Simulation summary

| Crystal | Case | Theory | Remark | O 1s XPS chemical shift from O bound to C in gas-phase acetylacetone (Hacac) [eV] | Initial-state part of the O 1s shift (relative to O bonded to C in gaseous Hacac) [eV] | Core-hole screening contribution to the O 1s shift relative to O bonded to C in gaseous pentane-2,4-dione [eV] |
|---|---|---|---|---|---|---|
| hydroxylated α-Al₂O₃(11̄02) surface with 4.1 terminal and 4.1 bridging OH groups per nm² | O atom (bonded to C, and to Al of the surface) of intact adsorbed acetylacetone (enol), surface coverage 0.82 nm⁻² | r2SCAN ΔSCF on r2SCAN+rVV10 geometries | not checked against measurements; at best metastable, as a reacted form is lower | 0.05 | 1.01 | -0.96 |